Simulation summary

At the DFT-HSE06 level, an Al atom (bonded to 4 O at 1.82 to 2.09 Å and 1 Zn at 2.77 Å; 1.9 Å from the defect's centre; 0.1 Å into the amorphous InGaZn4O7 from the interface) at an O vacancy (charge 0; 0.1 Å into the amorphous Al2O3 from the interface) in a stack of a-Al2O3/a-InGaZn4O7 stack (remark: one small model of the interface; includes a wider rearrangement of the stack) shows a ground-state IAO charge of Al of 0.83 e.